First-principles data

At the DFT-r2SCAN level, Ca2Al6O11(111) surface in #136 shows an E_surf of 1.94 J/m².
According to r2SCAN+rVV10, Cu2Hg3BeAl2Te8 in #81 has a magnetization M of 0.00 μ_B/atom.